a-InZnO (In:Zn = 1:3), O atom (neighbours Zn at 1.89 Å (which has 4 O), Zn at 1.94 Å (3 O), In at 2.08 Å (5 O); 2.73 Å from the defect) at an O vacancy with one H 3.0 Å away (charge -1; as H on metal; the missing O was bonded to 1 In and 3 Zn; the metals nearest to the vacant site are Zn at 1.4 Å, Zn at 1.5 Å, In at 2.1 Å, Zn at 2.5 Å and Zn at 3.2 Å) by HSE06 on r²SCAN geometries (remark: such values missed their lab check; a learned potential made the glass; it may ionize in a larger cell; metals trap two of the electrons, and in HSE06 such forms are almost never as stable as charge +1) → ¹⁷O quadrupole coupling constant (C_Q) 4.71 MHz, asymmetry η_Q of the quadrupole coupling tensor 0.53
a shorted capacitor of polar (Pca21) Hf0.5Zr0.5O2 (111) between Pt(111) electrodes, 6 cation planes thick, ordered alloy, fcc Pt strained to fit the film, abrupt single-domain model, polarization counted from cubic fluorite, with Al in place of all the outermost cations and 1/2 O removed for each outermost cation at its top interface, polarized toward the top interface by RPBE on r²SCAN+rVV10 geometries (remark: not checked against measurements; an electrode reconstructed; an electrode reconstructed in the reference capacitor) → change in electron barrier height at the top interface relative to the stoichiometric interface 0.48 eV
Hf(NMe2)4 adsorbed on bare tetragonal SrTiO3(001), SrO-ended, coverage 0.83 per nm², intact by ωB97M-V//r²SCAN+rVV10 (remark: not checked against measurements; the real surface's reconstruction is left out) → adsorption energy E_ads (negative = exothermic) -3.21 eV
a-GaZnO (Ga:Zn = 5:1), Ga atom (bonded to 5 O at 1.85 to 1.99 Å), defect-free, quenched sample 7 by LAK on r²SCAN geometries (remark: such values missed their lab check; a learned potential made the glass) → C_Q(⁷¹Ga) 10.1 MHz
gas-phase dissociative electron attachment e⁻ + Zr(NHMe)(NMe2)3 → Zr(NMe2)3⁻ + NHMe by r²SCAN-D4//ωB97X-D3(BJ) (remark: not checked against measurements) → reaction threshold energy from thermochemistry at 0 K 3.65 eV
HfZrO4 (HZO) (Pc, no. 7), (C_O–La_Hf) defect complex, an ordered alloy, in its lowest form at each charge by HSE (remark: not checked against measurements) → algebraically smallest eigenvalue of P_ij, the elastic dipole tensor, in the +1 charge state with E_F at the valence-band edge (positive if the crystal expands) 11.5 eV, second-largest principal value of the elastic dipole tensor P_ij at q = +1 with the Fermi level at the valence band edge (positive sign for expansion) 19.3 eV, largest principal elastic dipole component, q = +1, Fermi level referenced to and set at the VBM (positive sign for lattice dilation) 37.1 eV
amorphous Ru80P20 with one added K atom, relaxed from the largest voids, mean over sites by r²SCAN (remark: not checked against measurements; a learned potential made the glass; a lower path may be missing) → saddle-point energy of the lowest-barrier hop relative to bulk K 5.91 eV
iPrOH adsorbed on fluorinated wurtzite ZnO(10-10), with 11.9 F per nm², coverage 0.75 per nm², intact by rev-vdW-DF2//r²SCAN+rVV10 (remark: not checked against measurements; the surface is metastable, as it has a lower form; a bond of the surface opens) → adsorption energy E_ads (negative = exothermic) -1.12 eV
the reaction Cu(CH3CH(CH2)CH3)* + H* → Cu* + CH3CH(CH3)CH3* on Al/Cu-terminated θ-CuAl2(101) by rev-vdW-DF2 (remark: the barrier may be far too high, as the path may not begin at the reactant's lowest pose; the path may not begin at the reactant's pose) → length of the breaking Cu-C bond in the transition state 2.14 angstrom, C–H distance in the transition state, forming bond 1.82 angstrom, imaginary frequency of the transition state (magnitude, rigid slab) 588 cm⁻¹, net Bader charge of the adsorbate at the transition state -0.95 e, ZPE correction to E_a,fwd -0.01 eV
β-gallium(III) oxide (C2/m, no. 12), (Ca_Ga–Vac_O) defect complex, in its lowest form at each charge by HSE (remark: the supercell may bias an open shell's anisotropy; not checked against measurements) → shift of the defect formation energy on -1.5% hydrostatic volume change, q = +2, Fermi level pinned at the valence band maximum 86 meV, shift of the defect formation energy on +1.5% hydrostatic volume change, q = +2, Fermi level pinned at the valence band maximum -99 meV, E_form(ε_biax = -2%) − E_form(ε_biax = 0), (001) plane, q = +2, E_F = E_V 108 meV, E_form(ε_biax = +2%) − E_form(ε_biax = 0), (001) plane, q = +2, E_F = E_V -41 meV, ΔE_f (q = +2, E_F = E_VBM) at -1% strain under uniaxial stress along [100] -40 meV, ΔE_f (q = +2, E_F = E_VBM) at +1% strain under uniaxial stress along [100] 36 meV
F⁻-induced Sc–O bond scission in the Sc2O3 model cluster Sc(OH)F(H2O)-OSc(OH)2(H2O) in water, 3 further explicit waters, etchant at 1 mol/L, an alternative to the lowest path found, a path on which the metal first binds the new group by ωB97M-V/SMD//B3LYP-D4 (remark: this method missed its lab check; the metal has fewer neighbors than in many solids, so may react far more easily than its film; the metal may hold too few waters; ωB97M-V's barriers on metals are below measured ones; forms with a further bridge, which can be much lower, were left out) → Gibbs free energy of activation ΔG‡ at 25 °C for the greatest climb from the reactants or any previously reached minimum 43.6 kJ mol⁻¹
gaseous TeH(NEt2), name: (diethylamido)hydridotellurium by ωB97M-V//ωB97X-D3(BJ) (remark: the ion is at best metastable) → ΔE for cation relaxation from the neutral equilibrium structure -0.94 eV
anatase TiO2 (I41/amd) with a 1.56% Ta fraction on the Ti sublattice (4.6×10²⁰ cm⁻³), periodic array of neutral dopants, at the undoped r2SCAN lattice, no spin-orbit coupling by r²SCAN (remark: not checked against measurements) → Fermi energy measured from the bottom of the conduction band 0.212 eV
bare (0001)-oriented Ru, band of the C-H stretch of CH3 bonded to three Ru (one mode per cell) at the reacting site after the step AlMe2(OiPr) → AlMe(OiPr)* + Me*, 1.0 nm² cell by GGA-PBEsol (remark: the product may have lower forms) → mean length of the bonds involved in the stretch 1.133 angstrom
gaseous CFBrI, name: bromofluoroiodomethyl radical by G0W0@ωB97X-D3(BJ)//ωB97X-D3(BJ) (remark: not checked against measurements) → electron binding energy of occupied level 7, numbered downward from the highest with degenerate levels taken together 12.9 eV, electron binding energy of occupied level 8, numbered downward from the highest with degenerate levels taken together 13.2 eV, electron binding energy of occupied level 9, numbered downward from the highest with degenerate levels taken together 16.4 eV, electron binding energy of occupied level 10, numbered downward from the highest with degenerate levels taken together 16.9 eV, electron binding energy of occupied level 11, numbered downward from the highest with degenerate levels taken together 17.0 eV, electron binding energy of occupied level 12, numbered downward from the highest with degenerate levels taken together 17.6 eV
hydroxylated monoclinic HfO2(-111) with 2.3×10¹⁴ cm⁻² terminal and 2.3×10¹⁴ cm⁻² bridging OH groups, reaction O-H* + Mn(EtCp)2 → O-Mn(EtCp)* + EtCpH (first ligand exchange), 1.31 nm² cell by ωB97M-V//r²SCAN+rVV10 (remark: not checked against measurements) → desorption energy of the gaseous product 0.56 eV
Ga3AlP4 (P-43m), Cu on Al's site, an ordered alloy, with the pure elements as reservoirs by r²SCAN with HSE06 band edges (remark: not checked against measurements) → formation energy ΔE_f with the Fermi level at the center of the bandgap 2.18 eV, most stable charge state with the Fermi level at midgap -2 e
the aqueous reaction H4F2N2Si2 (SMILES F[Si]1(F)N[SiH2]N1) + H3PO4 → SiF2(NHSiH2NH2)(OP(O)(OH)2), undissociated molecules at 1 mol/L in pure water, no explicit solvent by PBE0-D3(BJ)/SMD//B3LYP-D4 (remark: checked against only a few measurements) → ΔG at 25 °C -115.4 kJ mol⁻¹
aqueous oxidation of the Ge-H bond of Ge(GeH3)3-H (a cluster model of germanium) by H2O2 with F⁻, 3 further explicit waters, etchant at 1 mol/L, its parts already together, one-step oxidation by ωB97M-V/SMD//B3LYP-D4 (remark: this method missed its lab check) → ΔE_elec of the reactant complex vs. separated reactants -28.9 kJ mol⁻¹, E_el(product complex) − E_el(separated reactants) -387.9 kJ mol⁻¹
monolayer α-In2Se3-type Ga2S2Se whose planes run S, Ga, S, Ga, Se from the bottom, the polar form is the one with its fourfold metal below, uniform polarization reversal at fixed lattice by LDA (remark: not checked against measurements) → energy barrier to reverse the polar form 133.11 meV per 5-atom cell, polarisation back-switching barrier from the reversed form 101.92 meV per 5-atom cell
RhAl (rhodium aluminide) (Pm-3m, no. 221), vacancy-assisted Ta migration, on Al's site, paired with a vacancy of Al by r²SCAN (remark: not checked against measurements; may not be converged with the cell's size) → solute–vacancy binding energy (positive = attractive) 0.24 eV
gas-phase reaction between TiI4 and SiHCl yielding the insertion product Ti(SiHClI)I3 by CCSD(T)//ωB97X-D3(BJ) (remark: the same calculation in ωB97M-V missed its lab check on transition metals' reaction enthalpies) → ΔH_rxn at 298 K -115.0 kJ mol⁻¹
otherwise clean GaN(10-10) surface, reaction H2(g) + C2H5* → H* + C2H6(g) (exchange with a surface group; the molecule's H atom bonds to the surface group's C atom, and the rest of the molecule stays on the surface) at a surface Ga atom, a neighbouring N bears H, 1.32 nm² cell by ωB97M-V//r²SCAN+rVV10 (remark: not checked against measurements) → E_ads before reaction (negative = bound) -0.18 eV, energy of the separated products relative to the separated reactants 0.50 eV, energy of the adsorbed products relative to the separated reactants, before desorption -0.01 eV, desorption energy of the gaseous product 0.51 eV
gas-phase protolysis NbCp(CO)4 + HI → NbI(CO)4 + CpH by transition-state theory with Eckart tunneling on ωB97M-V//ωB97X-D3(BJ) (remark: this method missed its lab check on rates) → log10(k_∞/k_coll) at 100 °C -21.8, log10(k_∞/k_coll) at 200 °C -18.2, log10(k_∞/k_coll) at 300 °C -15.8, log10(k_∞/k_coll) at 400 °C -14.2
Ge(100)-(2×1) surface made up of H–Ge–Ge–OH dimers with all OH groups on one side of the row, band of the C-C stretch of CH3 bonded to C (mixed with the rock of CH3 bonded to C; the 3rd highest in wavenumber of 3 such; one mode per cell) at the reacting site after the step O-H* + Hf(NEtMe)4 → O-Hf(NEtMe)3* + HNEtMe, 1.3 nm² cell by rev-vdW-DF2 (remark: the product may have lower forms) → harmonic vibrational frequency 880 cm⁻¹
*SiCl3CH3 → *SiCl2CH3 + *Cl on the Si/Ti-terminated Ti5Si3(0001) facet by harmonic transition-state theory on RPBE//rev-vdW-DF2 (remark: the program warned about an electronic state; no saddle was found on the path) → log10 of the backward rate constant in site⁻¹ s⁻¹ at 300 °C and unit coverages -11.9, log10 of the reaction probability per gas-surface collision at 300 °C -5.6
amorphous In-Ga-Zn-O (In:Ga:Zn = 2:1:1), In atom (bonded to 5 O; 3.91 Å from the defect) at an O vacancy holding two H (charge +2; as one H on metal and a hydroxyl; the missing O was bonded to 1 In, 2 Ga and 1 Zn; nearest metals Ga at 1.7 Å, Zn at 2.0 Å, In at 2.2 Å, Ga at 2.9 Å and In at 3.8 Å) by r²SCAN (remark: not checked against measurements; a learned potential made the glass; without the cell's charged background, about 0.2 eV higher per unit of positive charge; with the core hole its sign may differ) → In 1s XPS binding energy shift (initial-state approximation) referenced to the mean of all In sites in the defect-free film 0.35 eV, initial-state contribution to the In 1s binding energy shift, referenced to the same atom with no defect present -0.05 eV
alpha-quartz silicon dioxide, Re_Si, charge 0, spin 1/2, about C2 symmetry, nucleus: Si with 4 O at 1.60 to 1.63 Å, 3.13 Å from the atom with the most spin, mean of 2 alike by HSE (remark: the isotropic part lacks core polarization) → smallest-magnitude principal value of the ²⁹Si hyperfine tensor -2.78 MHz, median-magnitude eigenvalue of A(²⁹Si) -3.30 MHz, ²⁹Si A-tensor eigenvalue of greatest magnitude -5.49 MHz
amorphous In-Ga-Zn-O (In:Ga:Zn = 2:3:1), Ga atom (bonded to 4 O; 3.38 Å from the defect) at an O vacancy holding two H (charge +2; as one H on metal and a hydroxyl; the missing O was bonded to 2 In and 2 Ga; nearest metals Ga at 1.9 Å, Ga at 2.4 Å, In at 2.5 Å, In at 3.0 Å and In at 3.4 Å) by HSE06 on r²SCAN geometries (remark: such values missed their lab check; a learned potential made the glass; the sign means little, as η is near 1) → C_Q(⁷¹Ga) -20.4 MHz
otherwise H-saturated Si(001)(2×1), reaction Si2Cl6(g) → SiCl3* + SiCl3* (dissociative adsorption) at neighbouring atoms of two dimers in one row (bare Si and bare Si), 2.36 nm² cell by r²SCAN+rVV10 → zero-point correction to ΔE_rxn, from the separated reactants to the product 0.04 eV
a-GaZnO (Ga:Zn = 1:5), O atom (bonded to 1 Ga and 3 Zn; to 1 Ga and 2 Zn without the defect; 3.55 Å from the defect) at interstitial H (charge +1; as a hydroxyl; nearest metals Zn at 2.5 Å, Ga at 2.5 Å, Zn at 2.5 Å, Zn at 2.6 Å and Zn at 2.7 Å) by r²SCAN (remark: such values missed their lab check; a learned potential made the glass) → ¹⁷O quadrupole coupling constant (C_Q) 3.07 MHz, asymmetry η_Q of the quadrupole coupling tensor 0.34
diffusion of the interstitial Cu along the Σ13 (31-40) twin boundary in WC-type TaN by GGA-PBEsol (remark: not checked against measurements) → E_segr vs the same defect in bulk TaN (<0 = bound) -5.49 eV